Simulation summary

When the reaction Ru(acac)2(CO)2* + H* → Ru(acac)(CO)2* + Hacac* on Ru/Si-terminated CsCl-type RuSi(110) (Hacac: acetylacetone (enol), acac: acetylacetonate) is calculated with RPBE//rev-vdW-DF2 (remark: this method puts whole depositions too far uphill), the reaction energy (each species adsorbed separately) is -1.25 eV.

When lanthanum substituting for zirconium complexed with an oxygen-site vacancy in tetragonal O4SiZr (I4_1/amd) (charge 0, spin 1/2, about Cs symmetry, nucleus: O with 1 Si at 1.61 Å and 2 Zr at 2.15 to 2.31 Å, 1.61 Å from the atom with the most spin, mean of 2 alike) is calculated with HSE06 (remark: this charge is never the stable one), the isotropic ¹⁷O hyperfine coupling a is -32.1 MHz, the axial ¹⁷O hyperfine coupling b (A∥ = a + 2b) is -9.88 MHz, the quadrupole coupling eQVzz/h of ¹⁷O is -3.01 MHz, the field-gradient asymmetry η is 0.66, the net spin on the atom (in its Voronoi cell) is 0.058 electrons and the net s spin on the atom (in its PAW sphere) is 0.004 electrons.

When Rh in place of one Al atom 1.1 Å below the Al-terminated Al3Ta(110) surface is calculated with rev-vdW-DF2, the height of Rh above the clean surface's top atoms is -1.10 Å, the displacement of Rh from the lattice site is 0.05 Å, the distance from Rh to the nearest Al is 2.62 Å, the distance from Rh to the nearest Ta is 2.84 Å, the Bader charge of Rh is -1.89 e and the largest displacement of a host atom is 0.16 Å.

We ran r2SCAN on HSE06 geometries on aluminum on a lattice site complexed with beryllium on a lattice site in cubic C (Fd-3m) (charge +1, spin 1, about C3v symmetry, nucleus: C with 4 C at 1.53 to 1.54 Å, 2.42 Å from the atom with the most spin, mean of 6 alike) (remark: in a test radical the isotropic part was over 25% off the all-electron value) and found that its isotropic ¹³C hyperfine coupling a is 7.55 MHz and its axial ¹³C hyperfine coupling b (A∥ = a + 2b) is 2.33 MHz.

We ran ωB97M-V/SMD//B3LYP-D4 on Si-O bond breaking by aqueous NH4⁺ HF2⁻ etchant in the Si(CH3)(OH)2-OSi(OH)3 cluster model of low-k carbon-doped oxide (microsolvated by 3 additional H2O, c(preassociated etchant) = 1 mol/L, associative path) (remark: this method missed its lab check) and found that its electronic energy of the third intermediate relative to the separated reactants (adduct) is -38.9 kJ/mol, its electronic energy of the fourth transition state relative to the separated reactants (Si-O breaks) is -37.8 kJ/mol and its electronic energy of the product complex relative to the separated reactants is -65.4 kJ/mol.

We ran PBEsol on the solute Mn on the (0001) surface of Ru (P63/mmc) (unreconstructed, with the B step (close-packed, with a triangular microfacet), on the vicinal (01-19) surface with terraces 10.5 Å wide on average, between A and B steps in turn, one Mn per 8.1 Å of step, with Mn in place of a step-edge Ru atom) and found that its magnetic moment of Mn is 3.3 μB.

We ran r2SCAN on an O atom (bonded to 3 Ga; 2.81 Å from the defect) at interstitial H (charge -1; as H on metal; nearest metals Ga at 1.6 Å, Ga at 1.6 Å, Ga at 2.9 Å, Ga at 3.0 Å and Ga at 3.3 Å) in gallium zinc oxide (amorphous, 5 Ga per 1 Zn) (remark: not checked against measurements; a learned potential made the glass; usually not the lowest form at this charge; without the cell's charged background, about 0.2 eV higher per unit of positive charge; with the core hole its sign may differ) and found that its initial-state O 1s binding-energy shift (relative to its element's mean in the defect-free film) is 0.52 eV and its initial-state O 1s binding-energy shift (relative to the same atom without the defect) is -0.14 eV.

When mercury substituting for silicon in beta-N4Si3 (charge 0, spin 1, about Cs symmetry, nucleus: Hg with 4 N at 2.04 to 2.16 Å, part of the defect, 2.16 Å from the atom with the most spin) is calculated with PBEsol on HSE06 geometries, the net spin on the atom (in its Voronoi cell) is 0.133 electrons.

When the reaction In-O + H2S → In-SH + H-O of one molecule with one In-O bond in vitreous InGaZnO4 (attack at the In of one InO6 unit, on a typical 2.13 Å bond whose leaving O is linked to 1 Ga and 2 In at 98° and 136° to it) is calculated with r2SCAN on r2SCAN+rVV10 geometries (remark: the same calculation in r2SCAN+rVV10 missed its lab check on reaction energies; a learned potential made the glass; other bonds change too; the search is unsure in glasses with a metal; the molecule falls apart with no barrier), the reaction energy (from the free gas and the empty glass, negative if favourable) is 2.10 eV.

We ran RPBE on an As dangling bond (backed by two Ga and one As) near the interface of Al2O3 on As-terminated GaAs(001) (1.2 Å into the GaAs from interface 1, the upper As-terminated (001) face of GaAs against Al2O3, total charge 0, reaction: among the atoms of As• + HCl, a step that breaks Cl-H and forms As-H) (remark: one path at one site in one model; not checked against measurements) and found that its reaction energy (final less initial state) is -1.51 eV.

When the gas-phase dissociation SeMe(tBu)⁻ (in loosely held pieces) → Se(tBu) + CH3⁻ is calculated with ωB97M-V//ωB97X-D3(BJ) (remark: not checked against measurements; the ion is at best metastable), the dissociation energy at 0 K is 2.09 eV.

We ran RPBE on rescaled r2SCAN geometries on the Ru-C pair (Ru on Mo's site and interstitial C) in Mo (Im-3m) (108-site supercell) (remark: not checked against measurements) and found that its binding energy (of the most stable configuration found, positive if they attract) is 0.422 eV.

We ran PBEsol on rescaled r2SCAN geometries on (001) cleavage of tetragonal O2Si (P4_12_12) (α-cristobalite structure, cut between atomic planes 0.79 Å apart, with O outermost on both sides) (remark: not checked against measurements; may depend on the slab's thickness; the slab may have begun to change phase, so it may depend on the thickness) and found that its relaxed work of separation (both faces together, in the 1×1 cell) is 4.08 J/m².

When nitrogen in-diffusion at the ferromagnetic cobalt(0001) surface (N coverage 4.2 nm⁻² (2 per cell), least strongly bound atom, lowest-energy subsurface site at depth ≤ 2.15 Å → lowest-energy site at depth 2.15–4.3 Å, others stay on the surface) is calculated with BEEF-vdW + harmonic transition-state theory on rescaled rev-vdW-DF2 geometries and vibrations (remark: not checked against measurements), the log10 of the rate constant in s⁻¹ (200 °C) is -2.0, the log10 of the rate constant in s⁻¹ (300 °C) is 0.6 and the log10 of the rate constant in s⁻¹ (400 °C) is 2.5.

We ran r2SCAN+rVV10 on the ligand transfer F* + GaCl3 → Cl* + GaFCl2, which hands Cl to a top Al atom (originally bonded to 2 O and 2 F) on amorphous Al2O3 with 7.2 F per nm² (1.11 nm² cell) (remark: one patch of a glass that a learned potential made; the surface is metastable, as it has a lower form) and found that its Cl-Al distance at the transition state (a bond that the reaction forms) is 2.15 Å, its Ga-F distance at the transition state (a bond that the reaction forms) is 1.80 Å, its Ga-Cl distance at the transition state (a bond that the reaction breaks) is 3.38 Å, its F-Al distance at the transition state (a bond that the reaction breaks) is 1.91 Å and its lower bound on the transition state's imaginary frequency is 51 cm-1.

We ran LDA on a symmetric Σ7 (321)[-111] tilt grain boundary in RuAl (CsCl structure) decorated with Co on Al sites (solute concentration per unit boundary area: 1.0 nm⁻²) and found that its magnetic moment of the Co solute is 0.97 μB.